First-principles data

InGaZnO4 in the amorphous phase, Zn atom (bonded to 4 O and 1 H; to 4 O without the defect; 1.79 Å from the defect) at interstitial H (charge -1; as H on metal; nearest metals Zn at 1.7 Å, Zn at 1.8 Å, In at 2.2 Å, Zn at 2.5 Å and In at 3.2 Å); r²SCAN (remark: such values missed their lab check; a learned potential made the glass; usually not the lowest form at this charge); ⁶⁷Zn quadrupole coupling constant (C_Q): 11.9 MHz; EFG asymmetry parameter η: 0.80
α-cristobalite SiO2(101) surface with 4.9 single silanol groups per nm², Hf atom (in a molecule with no bond to the surface; bonded to 4 N) of intact adsorbed Hf(NEtMe)4, areal coverage of 0.61 per square nanometer; HSE06 ΔSCF on r²SCAN+rVV10 geometries (remark: its lab check passed, but had no case like this; its calibration, in a metal, may not carry over; at best metastable, as a reacted form is lower; less sure for a transition metal in a compound); Hf 4f7/2 core-level binding energy (CLBE, from the surface's pre-adsorption vacuum level, aligned to one measured peak): 20.36 eV